DFT results

a-SiO2 with 4.1 surface OH sites per nm², band of the bend of OH bonded to Si (mixed with the Si-O stretch of OH bonded to Si; motion of the slab's own bonds; the 4th highest in wavenumber of 4 such; one mode per cell) at the reacting site after the step O-H* + O-MoCl4* → (O)2MoCl3* + HCl (earlier: MoCl5 binds at O-H and loses Cl as HCl), 1.5 nm² cell by rev-vdW-DF2 (remark: not checked against measurements; one small patch, and a learned potential made the glass; the product may have lower forms) -> infrared band strength per cell for out-of-plane polarisation 2.9 km/mol
otherwise H-covered Si(110), band of the symmetric Si-H stretch of SiH3 bonded to Si (one mode per cell) at the reacting site before the step SiH3* → SiH* + H2(g) (at two bonded surface atoms (Si-SiH3 and Si-H)), 1.3 nm² cell by DFT-PBEsol (remark: not checked against measurements) -> infrared band strength per cell for out-of-plane polarisation 23 km/mol